Task: estimate the HSE06 trap levels in a multiphonon trap-assisted tunnelling and Tsu-Esaki device model result for a 3-fold coordinated fluorine atom in a 3.2 nm HfO2 dielectric (1.3 nm SiO2 underlayer, +0.2 V dipole).
Answer: log10(J_gate in A/cm2) -4.36